First-principles data

Formula; Space group; System; Functional; Remark; Result
orthorhombic AuSn₄(010) covered by body-centered cubic tungsten(100); -; -; r²SCAN+rVV10; -; "ideal work of separation 3.32 J/m2; shortest interfacial contact distance 2.74 Å; interfacial contact potential 0.0162 eV"
hexagonal molybdenum ditelluride (0001) grown on orthorhombic aluminum titanate (010); -; -; r²SCAN+rVV10 with HSE06 band edges; -; "hole barrier from MoTe₂ into Al₂TiO₅ 3.56 eV; electron barrier from Al₂TiO₅ into MoTe₂ 0.0440 eV"
BiMgZnInO6; R3; carriers: electrons; DFT-HSE06; -; "m_e* (HSE06, lightest direction) 0.28 m_e; m_e* (HSE06, heaviest direction) 0.31 m_e; assured electron DOS mass m_de calculated with the HSE06 hybrid functional 0.28 m_e; n-type Fermi surface complexity factor N_v*K* from HSE06 1; assured HSE06 conduction-band complexity factor 1; HSE06 minimum same-k energy spacing from the lowest conduction band to the next near the conduction band minimum (up to 5 eV) 4.60 eV"
P-31m SrSb2O6(10-12) on I-4 ZnGa2S4(100); -; -; r²SCAN+rVV10 with HSE06 band edges; -; "hole barrier from SrSb₂O₆ into ZnGa₂S₄ -2.36 eV; electron barrier from ZnGa₂S₄ into SrSb₂O₆ -1.08 eV"
trigonal tellurium(101̄0) covered by tetragonal lead chlorofluoride (001); -; -; r²SCAN+rVV10; -; "ideal work of separation 0.220 J/m2; shortest interfacial contact distance 3.38 Å; interfacial dipole energy 0.120 eV"
amorphous Al0.8Hf0.2O0.97N0.42 on 4H-SiC; -; -; r²SCAN with hybrid band edges; a learned potential made the glass; hole barrier from 4H-SiC into Al₀.₈Hf₀.₂O₀.₉₇N₀.₄₂ 1.12 eV
Fm-3m CaF2(111) on R-3m KLaO2(0001); -; -; r²SCAN+rVV10 with HSE06 band edges; -; "hole barrier from CaF₂ into KLaO₂ -6.99 eV; electron barrier from KLaO₂ into CaF₂ -2.63 eV"
cubic magnesium stannide (111) covered by cubic calcium sulfide (100); -; -; r²SCAN+rVV10; -; "ideal work of separation 0.775 J/m2; shortest interfacial contact distance 2.55 Å; interfacial dipole energy -0.890 eV"
cubic magnesium silicide (110) grown on orthorhombic BaSiN₂(010); -; -; r²SCAN+rVV10 with HSE06 band edges; -; "hole barrier from Mg₂Si into BaSiN₂ 1.30 eV; electron barrier from BaSiN₂ into Mg₂Si -2.30 eV"
TlSe (thallium selenide); Fm3̄m; (111) face; r²SCAN+rVV10; -; surface energy σ 0.39 J/m2
amorphous zirconia with a MgPt overlayer; -; -; DFT-r2SCAN; "a learned potential made the glass; this method failed a lab check: effective work function on HfO₂"; EWF 3.88 eV
R-3c InF3(11-20) on I-42d AgAlTe2(101), fit 2; -; -; r²SCAN+rVV10; -; "ideal work of separation 1.27 J/m2; shortest interfacial contact distance 1.72 Å; interfacial dipole energy 1.58 eV"
iridium ditelluride–1L antimonene interface; -; -; r²SCAN+rVV10 with HSE06 band edges; this method failed a lab check: a barrier's change between two contacts, against spectra; "electron Schottky barrier 0.942 eV; hole Schottky barrier 0.528 eV"
cubic calcium oxide (100) covered by hexagonal cobalt(101̄1); -; -; r²SCAN+rVV10; this method failed a lab check: work of separation; ideal work of separation 1.06 J/m2
cubic strontium oxide (100) covered by hexagonal LaCu₂(0001); -; -; r²SCAN+rVV10; this method failed a lab check: work of separation; ideal work of separation 1.07 J/m2
titanium dioxide (110) [P4₂/mnm] grown on zircon-type zirconium silicate (100); -; -; r²SCAN+rVV10 with HSE06 band edges; -; "hole barrier from TiO₂ into ZrSiO₄ 1.35 eV; electron barrier from ZrSiO₄ into TiO₂ -1.76 eV"
cubic lithium chloride (100) covered by face-centered cubic rhodium(100); -; -; r²SCAN+rVV10; this method failed a lab check: work of separation; ideal work of separation 0.656 J/m2
tetragonal tin dioxide (100) covered by monoclinic Pd₇Se₂(001); -; -; r²SCAN+rVV10; -; "shortest interfacial contact distance 2.14 Å; interfacial dipole energy -1.53 eV"
Fm-3m Ac(110) on Fm-3m SrF2(110), fit 2; -; -; r²SCAN+rVV10 with HSE06 band edges; this method failed a lab check: a barrier's change between two metals on one substrate; "electron Schottky barrier 1.31 eV; hole Schottky barrier 7.76 eV"
monoclinic Pt₅Se₄(001) covered by cubic zirconium carbide (100); -; -; r²SCAN+rVV10; -; "ideal work of separation 1.50 J/m2; shortest interfacial contact distance 2.11 Å; interfacial contact potential -1.19 eV"
tetragonal titanium aluminide (101) on a B3 beryllium telluride (110) substrate; -; -; r²SCAN+rVV10 with HSE06 band edges; this method failed a lab check: a barrier's change between two metals on one substrate; "electron Schottky barrier 1.16 eV; hole Schottky barrier 1.22 eV"
NdPtAl3; I4mm; -; DFT-r2SCAN; -; "ρ 7.06 g/cm³; energy relative to competing phases 3 meV/atom; N(E_F) 0.43 per eV per atom"
TaRe₃B₂ (tantalum rhenium boride); Fmm2; -; DFT-r2SCAN; -; volume per atom 12.0 A^3/atom
WO3; P4/nmm; -; r²SCAN+rVV10; -; DFT (r2SCAN+rVV10) work of adhesion to the palladium (001) surface 0.83 J/m2